Formula, Symmetry, Functional, Remark, Seebeck coefficient along the most conductive principal axis at 300 K without doping [μV/K], Seebeck coefficient along the most conductive principal axis at 600 K without doping [μV/K], Seebeck coefficient along the most conductive principal axis at 900 K without doping [μV/K], Undoped Seebeck coefficient along the second-best conducting direction at 300 K [μV/K], Undoped Seebeck coefficient along the second-best conducting direction at 600 K [μV/K], Undoped Seebeck coefficient along the second-best conducting direction at 900 K [μV/K]
triclinic Li6Nb2O7, P-1, r2SCAN+SOC, "The undoped crystal's own electrons and holes change the coefficient by 10 μV/K or more up to 10¹⁹ per cm³ at 600 K and up to 10²⁰ at 900 K, and the second set's often at heavier doping and lower temperature too. Those values hang on the gap, and on giving electrons and holes the same relaxation time. r2SCAN usually makes a gap too narrow. HSE06 gives these bands a gap of 1.28 eV", 461, 300, 239, -769, -448, -352